DFT results

r²SCAN ΔSCF on r²SCAN+rVV10 geometries predicts that a surface Co atom (bonded to H and 9 Co; level with the adsorbate-free surface's top heavy atom; one of 4 alike) beside the adsorbed product of the step H2 → H* + H* (H2 dissociates at a bond to H) on pristine Co(0001) (coverage 1.19 per nm²) (remark: the product may have lower forms; about the mean of a spin-split line) has a XPS chemical shift of Co 2p3/2 from the substrate component of -0.07 eV, an initial-state contribution to the Co 2p3/2 core-level shift relative to the substrate peak of -0.10 eV and a screening component of the substrate-referenced cobalt 2p3/2 binding-energy shift of 0.03 eV.